| crystal | symmetry | functional | result |
|---|---|---|---|
| AgC12N2H8Cl | C2 | r2SCAN+rVV10 | electron effective mass me* at 19° to [10−1] 2.1 m_0; electron effective mass along the b axis 5.0 m_0; electron effective mass me* at 34° to [101] 5.3 m_0 |
| Tl3TiF6 (thallium titanium fluoride) | Immm | r2SCAN+U | electron effective mass along [001] 0.60 m_0; electron mass parallel to the a-axis 0.62 m_0; electron effective mass along the b axis 0.98 m_0 |
| NaCa2LaO4 | P2/m | r2SCAN | effective mass of electrons in the [101] direction 0.50 m_0; electron effective mass along the b axis 0.52 m_0; effective mass of electrons in the [10−1] direction 3.2 m_0 |
| Cs2AgNbS4 | Fddd | r2SCAN+rVV10 | electron mass parallel to the a-axis 2.2 m_0; electron effective mass along the b axis 4.9 m_0; electron effective mass along [001] 6.2 m_0 |
| InTaOBr2Cl2 | C2 | r2SCAN+rVV10 | electron effective mass along [001] 0.42 m_0; electron effective mass along the b axis 0.85 m_0 |
| Tl2Ni(CN)4 | P2_1/c | r2SCAN | electron effective mass along the b axis 0.38 m_0; electron mass parallel to the a-axis 1.3 m_0; effective electron mass along c* 16 m_0 |
| LaVO2(IO3)4·H2O | P21 | r2SCAN | electron effective mass along the b axis 7.4 m_0; electron effective mass me* at 10° to [101] 19 m_0 |
| C21H16ClNO | P-1 | r2SCAN+rVV10 | electron effective mass me* at 14° to [01−1] 3.8 m_0; electron effective mass me* at 29° to [1−1−1] 10 m_0; electron effective mass me* at 7° to [111] 16 m_0 |
| ordered Cs0.75Na0.25Si | Cmcm | r2SCAN | electron mass parallel to the a-axis 0.43 m_0; electron effective mass along the b axis 0.44 m_0; electron effective mass along [001] 0.53 m_0 |
| NbAsO4 | Pnna | r2SCAN | electron mass parallel to the a-axis 1.2 m_0; electron effective mass along [001] 1.3 m_0; electron effective mass along the b axis 1.6 m_0 |
| In2CrSbO8 | Cmmm | r2SCAN+U | electron mass parallel to the a-axis 1.5 m_0; electron effective mass along the b axis 3.2 m_0; electron effective mass along [001] 32 m_0 |
| Y2(SeO4)3 | R-3c | r2SCAN | in-plane (ab) electron effective mass 0.71 m_0; electron effective mass along [001] 0.78 m_0 |
| Fr2U3S8 (francium uranium sulfide) | C2/m | r2SCAN+rVV10 | electron effective mass along the b axis 0.78 m_0 |
| Cs3PaU2As6 | C2/m | r2SCAN+rVV10 | electron mass parallel to the a-axis 12 m_0; electron effective mass along the b axis 13 m_0 |
| Ra2YV3O8 | Cmmm | r2SCAN+U | electron mass parallel to the a-axis 0.67 m_0; electron effective mass along the b axis 0.89 m_0; electron effective mass along [001] 2.1 m_0 |
| K2ReO3 (potassium rhenium oxide) | P6_3/mcm | r2SCAN | in-plane (ab) electron effective mass 41 m_0; electron effective mass along [001] 12 m_0 |